Simulation summary

r²SCAN+rVV10 gives AuBSe2 (I-42d) a crystal density of 8.10 g/cm3, a signed distance to the hull of all other phases (positive above) of 209 meV/atom and a cohesive energy of 3.83 eV per atom.